Computed values

- Cu$_{5}$Sn$_{2}$S$_{7}$ (C2), structure optimized with r2SCAN, axes chosen so that a > c > b: r²SCAN + Boltzmann transport with a constant mean free path (remark: this method missed its lab check) apparent carrier density from the size of the mean Hall coefficient at 295 K 0.533 ×10²² cm⁻³, Hall mobility at 295 K per nm of mean free path 3.24 cm²/(V s)
- cubic perovskite CaNiH$_{3}$, r2SCAN-relaxed structure: LAK + Boltzmann transport with a constant mean free path (remark: the same calculation in r2SCAN missed its lab check) apparent carrier density from the size of the mean Hall coefficient at 295 K 3.95 ×10²² cm⁻³, Hall mobility at 295 K per nm of mean free path 1.18 cm²/(V s)